Ba₂InSbO (space group No. 11), evaluated at temperature T = 300 K
functional: r2SCAN+rVV10
median free path (heat carriers): 24 nm
median speed (heat carriers): 1.7 km/s
median lifetime (heat carriers): 14 ps